{"formula": "CuPt-ordered Al₀.₅Ga₀.₅As", "xc": "DFT-LDA", "remark": "doubtful: it includes the strain energy of another functional's geometry", "ΔE relative to the P4̄m2 configuration [meV/atom]": -1.235}
{"formula": "cubic ordered Ga₀.₅In₀.₅Sb", "sg": "F4̄3m", "xc": "PBE+D3(BJ)", "remark": "doubtful: it includes the strain energy of another functional's geometry", "ΔE relative to the P4̄m2 configuration [meV/atom]": 6.482}
{"formula": "orthorhombic ordered Hg₀.₅Cd₀.₅Te", "sg": "Ima2", "xc": "r2SCAN+rVV10", "remark": "doubtful: it includes the strain energy of another functional's geometry", "ΔE relative to the P4̄m2 configuration [meV/atom]": -0.566}